Simulation summary

[LAK with a full core hole on r2SCAN geometries] amorphous InGaZnO4 of low density (4.75 g/cm³), O atom (of a hydroxyl; neighbours In at 2.18 Å (which has 5 O), In at 2.20 Å (6 O); H at 0.970 Å; 0.97 Å from the defect) at interstitial H (charge +1; as a hydroxyl; nearest metals In at 2.6 Å, In at 2.6 Å, Ga at 2.8 Å, Zn at 3.4 Å and In at 3.5 Å), 1 eV broadening, energy scale calibrated to ZnO's measured peak (remark: such values missed their lab check; a learned potential made the glass): onset of the O K-edge absorption (where the cross-section reaches 0.25 Mb) = 532.99 eV, centroid of the O K-edge absorption (over 528 to 548 eV) = 538.91 eV, peak energy of the O K-edge absorption (1st of 2 peaks) = 535.0 eV, peak energy of the O K-edge absorption (2nd of 2 peaks) = 539.7 eV